First-principles data

compound	space group	case	method	remark	result	experiment
single F-for-O substitution in an amorphous oxide with cation composition In:Ga:Zn = 1:4:1	-	former O site (originally 3 × Ga at 1.82/2.03/2.18 Å, 1 × In at 2.34 Å), E$_{F}$ at CB edge, vs. 1/2 F$_{2}$ and 1/2 O$_{2}$	HISS	a learned potential made the glass; not checked against measurements; one site in one model	E^f (q = +1) 0.19 eV; E^f (q = -1) 0.07 eV	-
fluorinated β-Ga$_{2}$O$_{3}$(010) with 11.6×10¹⁴ F/cm²	-	ligand transfer F* + SiCl4 → Cl* + SiFCl3, which hands Cl to a top Ga atom (originally bonded to 3 F and 2 O), in-plane supercell area: 1.37 nm2	ωB97M-V//r2SCAN+rVV10	not checked against measurements; the surface is metastable, as it has a lower form	energy of the most stable bound state found, relative to the separated reactants -1.68 eV	-
arsenic vacancy with an added fluorine atom near the interface of Al$_{2}$O$_{3}$ deposited on cation-terminated In$_{0.5}$Ga$_{0.5}$As(001)	-	2.0 Å inside In$_{0.5}$Ga$_{0.5}$As from interface 1, the cation-terminated top In$_{0.5}$Ga$_{0.5}$As (001) surface capped by Al$_{2}$O$_{3}$	TASK	one site in one model; the same calculation in HSE06 missed its lab check	+2/0 trap level above the In$_{0.5}$Ga$_{0.5}$As valence band edge 0.01 eV	-
TS2 for Si–O bond cleavage in SiF$_{3}$-OSiH$_{3}$ (SiO$_{2}$ cluster model) by aqueous OH⁻	-	6 further explicit waters, etchant at 1 mol/L, associative path; at this point: Si-O forms	ωB97M-V/SMD//B3LYP-D4	-	WBI of the Si–O bond to the leaving group 0.63; IAO charge on the central Si atom 1.97 e; IAO charge on the leaving O -1.00 e; bond order (Wiberg) of the nascent Si–O bond 0.10	-
tetragonal strontium titanium oxide	-	Ir$_{Ti}$ center, charge 0, spin 1/2, about C1 symmetry, nucleus: O with 1 Ti at 1.94 Å, 1 Ir at 1.97 Å and 2 Sr at 2.67 to 2.70 Å, 1.97 Å from the atom with the most spin, mean of 2 alike	r2SCAN on HSE06 geometries	some of the distortion may be the host's own; in a test radical the isotropic part was over 25% off the all-electron value	isotropic hyperfine interaction with the oxygen-17 nucleus -8.74 MHz; uniaxial hyperfine constant b of the oxygen-17 nucleus (A∥ = a + 2b) -11.5 MHz	-
amorphous In-Ga-Zn oxide (In:Ga:Zn = 2:1:3)	-	Zn atom (neighbours O at 1.99, 2.05 and 2.06 Å; H at 1.60 Å; nearest metal Zn at 2.70 Å; 1.6 Å from the defect) at an O vacancy holding two H (charge 0; as two H on metals; the missing O was bonded to 2 In and 2 Zn; nearest metals In at 2.2 Å, In at 2.2 Å, Zn at 2.4 Å, Zn at 3.1 Å and Zn at 3.1 Å)	r²SCAN	not checked against measurements; a learned potential made the glass; with the core hole its sign may differ	initial-state Zn 1s core-level shift (CLS) from the mean Zn binding energy in the defect-free film 0.53 eV; initial-state Zn 1s core-level shift (CLS) from the same atom's binding energy in the pristine structure 0.21 eV	-
alpha-quartz SiO2	P3221	N on O's site next to interstitial Li, charge -1, spin 1/2, about C1 symmetry, nucleus: N with 2 Si at 1.62 to 1.63 Å and 1 Li at 1.89 Å, part of the defect, 4.43 Å from the atom with the most spin	HSE06	this charge is never the stable one	¹⁴N A-tensor eigenvalue of smallest magnitude 0.78 MHz; ¹⁴N HFC principal value A$_{ii}$ (second largest in magnitude) 0.80 MHz; largest-magnitude principal value of the ¹⁴N hyperfine tensor 1.05 MHz; core spin-polarisation contribution to the ¹⁴N Fermi contact term -0.03 MHz	-
the reaction Co(iPr-dad)2* → Co(CH3CH(CH3)NCHCNCH(CH3)CH3)(iPr-dad)* + H* on Si-terminated CoSi2(111) precovered with 16.1 Si per nm²	-	1.49 nm² cell, iPr-dad: 1,4-diisopropyl-1,4-diazabutadiene	harmonic transition-state theory on rev-vdW-DF2	this method missed its lab check on clean surfaces' barriers; the barrier may be too high, as the path starts above the reactants' lowest state; may be too fast, as any rise to the separated fragments isn't counted	base-10 logarithm of the forward reaction rate constant in s⁻¹ at 200 °C 3.3; base-10 logarithm of the forward reaction rate constant in s⁻¹ at 300 °C 4.9; base-10 logarithm of the forward reaction rate constant in s⁻¹ at 400 °C 6.1; log10 of the reactive sticking probability at 300 °C -2.2	-
a Si vacancy near the interface of Si3N4 on Si(111)	-	1.7 Å into the Si from interface 1, at a site bonded to 4 Si	HISS	one site in one model; one charge is only metastable; the defect moves or rebonds away from this site; the same calculation in HSE06 missed its lab check	energy of the +2/0 charge transition level above the valence-band maximum of silicon -0.14 eV; energy of the +1/0 charge transition level above the valence-band maximum of silicon -0.51 eV; energy of the 0/-1 charge transition level above the valence-band maximum of silicon 2.69 eV; energy of the 0/-2 charge transition level above the valence-band maximum of silicon 2.10 eV	-
orthorhombic hafnium dioxide	Pca2$_{1}$	V$_{O}$-Mg$_{Hf}$ associate, charge -1, spin 1/2, on the O site with 3 Hf at a mean 2.10 Å, about C1 symmetry, nucleus: Hf with 6 O at 2.01 to 2.23 Å, 3.56 Å from the atom with the most spin	DD-PBE0 on HSE06 geometries	hardly checked against measurements for such a metal; the electron may be partly the host's own; the orbital term is left out, and may be large; the isotropic part lacks core polarization	¹⁷⁷Hf isotropic hyperfine parameter a$_{iso}$ 101 MHz; dipolar ¹⁷⁷Hf hyperfine coupling constant T (A∥ = a$_{iso}$ + 2T) 10.5 MHz	-
amorphous Ga-Zn oxide (Ga:Zn = 1:5)	-	mean spectrum of 56 random O atoms, defect-free, 1 eV broadening, energy scale calibrated to ZnO's measured peak	LAK with a full core hole on r2SCAN geometries	such values missed their lab check; a learned potential made the glass	O K-edge absorption onset at a cross section of 0.25 Mb 532.10 eV; intensity-weighted mean energy of the O K-edge absorption (528–548 eV) 538.55 eV; O K-edge NEXAFS peak energy (sole peak) 534.8 eV	-
single Ir atom on freestanding 1T-TiS$_{2}$ monolayer with one S vacancy in the top S layer	-	-	r2SCAN+rVV10	not checked against measurements	through-layer migration barrier for an atom landing on the upper face, relative to its landing site 0.99 eV	-
amorphous InGaZnO$_{4}$ with 6.9 OH groups/nm²	-	N atom (in C4H13HfN2O; bonded to 2 C and Hf) of the adsorbed product of the step O-Hf(NMe2)3* + H2O → O-Hf(NMe2)2(OH)* + HNMe2 (earlier: Hf(NMe2)4 binds at O-H and loses NMe2 as HNMe2), adsorbed at an areal density of 0.86/nm²	HSE06 ΔSCF on r2SCAN+rVV10 geometries	not checked against measurements; one small patch, and a learned potential made the glass; the surface is metastable, as it has a lower form; the product may have lower forms	N 1s XPS peak shift in binding energy, with N bonded to 2 C and one Hf in vapor-phase Hf(NMe2)4 set to zero -0.39 eV	-
amorphous In$_{2}$O$_{3}$	-	O atom (bonded to 4 In; 2.91 Å from the defect) at an O vacancy with one H 2.1 Å away (charge -1; as H on metal; the missing O was bonded to 3 In; the metals nearest to the vacant site are In at 1.6 Å, In at 1.8 Å, In at 2.1 Å, In at 3.6 Å and In at 3.8 Å)	r²SCAN	such values missed their lab check; a learned potential made the glass; it may ionize in a larger cell; metals trap two of the electrons, and in HSE06 such forms are almost never as stable as charge +1	NQCC C_Q for ¹⁷O 2.55 MHz; η (EFG) 0.62	-
cubic aluminium phosphide	F$\bar{4}$3m	-	RPBE	-	a-axis length 5.540 Å	a = 5.451 Å (sphalerite, 298 K)
scission of the Si-N bond of Si(OH)$_{3}$-NHSi(NH$_{2}$)$_{3}$ (a Si3N4 model cluster) by OH⁻ in aqueous solution	-	explicit solvation by 3 further H2O, 1 mol dm⁻³ etchant, by an associative mechanism	ωB97M-V/SMD//B3LYP-D4	this method missed its lab check; the change with temperature is unreliable; ωB97M-V's Si-N barriers are far below those from measured etch rates	ΔG‡(80 °C, largest rise from reactants or any earlier minimum) 67.3 kJ/mol; log10 of the per-bond transition state theory rate in s⁻¹ at 80 °C in 1 M etchant 2.9	-
a C dangling bond (backed by three C) near the interface of SiO2 on diamond(111)	-	0.9 Å into the diamond from interface 1	TASK	one site in one model; the same calculation in HSE06 failed its lab check on Si and SiC	transition level above valence band of diamond (0/-1) 2.39 eV	-
Cl on O's site in amorphous In-Ga-Zn oxide (In:Ga:Zn = 10:1:1)	-	mean over sites	HSE06 + transition-state theory with r2SCAN prefactors	a learned potential made the glass; not checked against measurements; a lower hop is often missed; one hop doesn't show how mobile it is	log10 of the Cl hopping rate in s⁻¹ over the lowest barrier, charge state +1, at 100 °C -8.8; log10 of the Cl hopping rate in s⁻¹ over the lowest barrier, charge state +1, at 250 °C -2.5; log10 of the Cl hopping rate in s⁻¹ over the lowest barrier, charge state +1, at 400 °C 1.0	-
FE PbZr$_{0.5}$Ti$_{0.5}$O$_{3}$ (tetragonal, P4mm, (001) orientation) between the Ir-terminated faces of two IrAl(001) electrodes shorted together	-	17 cation planes thick, ending in PbO, ordered alloy, CsCl-type IrAl strained to fit the film, abrupt single-domain model	RPBE on r2SCAN+rVV10 geometries	not checked against measurements; the electrode is strained by up to 5.7%	out-of-plane E-field in the film (negative if depolarizing) 0.2 MV/cm	-
hafnium zirconate	Pc	V$_{O}$-La$_{Hf}$ associate, polar orthorhombic phase, Hf and Zr in alternate (001) planes, charge +2, spin 1/2, on the O site with 2 Hf and 1 Zr at a mean 2.11 Å, about C1 symmetry, nucleus: Hf with 7 O at 2.09 to 2.20 Å, 2.14 Å from the atom with the most spin	r2SCAN on HSE06 geometries	the defect's images may have set the spin's place	net spin within the atom's Voronoi cell -0.009 electrons	-
silicon dangling bond back-bonded to three carbon atoms near the interface of SiO$_{2}$ on the polar basal faces of 4H-SiC (model #3)	-	0.6 Å into the 4H-SiC from interface 1, the Si face, (0001), of 4H-SiC against SiO2, total charge 0, reaction: Si• + H2 → Si-H + H	r²SCAN	one path at one site in one model; the same calculation in HSE06 missed its lab check	ΔE of reaction, isolated reactants to isolated products 0.77 eV	-
cubic zirconium monocarbide	Fm$\bar{3}$m	In diffusion by exchange with a vacancy, C sublattice, paired with V_C, rich limits at the elemental references or the onset of spontaneous vacancy formation, other compounds not considered	RPBE on r2SCAN geometries	the same calculation in r2SCAN missed its lab check; diffusion in real samples may be far faster	E$_{a}$ for diffusion, equilibrium c$_{v}$, Zr-rich 3.04 eV; E$_{a}$ for diffusion, equilibrium c$_{v}$, C-rich 3.92 eV	-
H_i in a-In-Sn-Zn-O (In:Sn:Zn = 4:1:1)	-	averaged over O sites with 2 In + 1 Zn neighbours	r²SCAN	a learned potential made the glass; not checked against measurements	relative site energy versus the average O site (q = +1) -0.50 eV	-
N vacancy near the interface of SiO2 on Si3N4 (model 2)	-	layer: amorphous Si$_{3}$N$_{4}$, distance from interface 2: 2.2 Å, bonded atoms: 3 Si	HSE06	one site in one model; a metastable level; this method missed its lab check	(0/-1) charge transition level above the a-SiO$_{2}$ VBM 5.21 eV; (0/-1) charge transition level below the CBM of amorphous SiO$_{2}$ 2.26 eV	-
bare GaN(10$\bar{1}$0) surface	-	In atom (bonded to 3 C, and to N of the surface) of intact adsorbed InMe3, adsorbed at an areal density of 1.01/nm²	r2SCAN ΔSCF on r2SCAN+rVV10 geometries	its lab check passed, but had no case like this; its calibration, in a metal, may not carry over; at best metastable, as a reacted form is lower	In 3d5/2 BE (vs. E$_{vac}$ of the adsorbate-free surface, one-point calibration to experiment) 448.66 eV	-
bare Al(111)	-	ordered monolayer of the alcohol C12H26O (R-OH → RO* + ½ H2, R = dodecyl), 4.84 molecules per nm², 1 per cell	r2SCAN+rVV10 on rev-vdW-DF2 geometries	not checked against measurements	work function of the unfunctionalized surface 4.21 eV	-
one Cr atom on free-standing monolayer 1H-MoS2 with two S vacancies, one in each face and as close as they can be, at 6% biaxial tension	-	-	RPBE on r2SCAN+rVV10 geometries	not checked against measurements; assumes that the spin changes freely; leaving the opening costs more	energy barrier for passing through the monolayer from the landing site 1.48 eV	-
diamond-cubic germanium	-	Co$_{Ge}$ center, at the measured lattice, charge 0, spin 1/2, about C3v symmetry, nucleus: Ge with 4 Ge at 2.45 Å, 6.18 Å from the atom with the most spin, mean of 3 alike	DD-PBE0 on HSE06 geometries	may be spin-contaminated; the isotropic part lacks core polarization	isotropic hyperfine coupling A$_{iso}$ of the ⁷³Ge nucleus -9.52 MHz; ⁷³Ge anisotropic hf coupling A$_{aniso}$ (A∥ = A$_{iso}$ + 2A_aniso) 0.13 MHz	-
Ta2N	P-31m	dissolved In, rich limits set by the pure elements or spontaneous vacancies, ignoring other compounds	optB86b-vdW on r2SCAN geometries	not checked against measurements	Q$_{int}$ (equilibrium, Ta-rich, from the most stable site) 7.00 eV; Q$_{int}$ (equilibrium, N-rich, from the most stable site) 8.55 eV	-
A-type lanthanum(III) oxide	-	Ge$_{La}$ center, charge 0, spin 1/2, about C3v symmetry, nucleus: Ge with 4 O at 1.89 to 1.93 Å, part of the defect and with the most spin	HSE06	this charge is never the stable one; the isotropic part lacks core polarization	isotropic hyperfine coupling A$_{iso}$ of the ⁷³Ge nucleus -709 MHz; ⁷³Ge anisotropic hf coupling A$_{aniso}$ (A∥ = A$_{iso}$ + 2A_aniso) -12.6 MHz	-
the reaction H2O* + I* → HI* + OH* on Mo(321) precovered with 6.3 I per nm²	-	1.11 nm² cell	RPBE//rev-vdW-DF2	an adsorbed state may be short-lived	reverse reaction barrier with respect to separately adsorbed products 0.81 eV	-
silicon-rich hydrogenated amorphous silicon nitride (SiN:H) with 13% H (modelled as Si52N56H16)	-	reaction Si-Si + H2 → Si-H + H-Si of one molecule with one Si-Si bond, at one 2.6 Å bond picked for a low transition state, with the attacked Si bonded to 2 N and 2 Si, and the leaving Si to 1 N and 3 Si at angles of 109°, 112° and 126° to the bond, at the transition state	r2SCAN+rVV10	the glass is a bond-switching model; other bonds change too	attacked-Si Bader charge 2.17 e; Bader charge of the leaving silicon 1.02 e; Bader charge of the molecule's attacking hydrogen -0.37 e; transferred-H Bader charge -0.21 e	-